formula & symmetry & case & functional & remark & surface energy [J/m²] \\
\hline
ordered In₀.₅Al₀.₅Se & I4/mcm & (100) facet & r²SCAN & perhaps lowered by a distortion & 0.18 \\
LaCuS₂ & P2₁/c & (011) facet & r²SCAN & - & 0.55 \\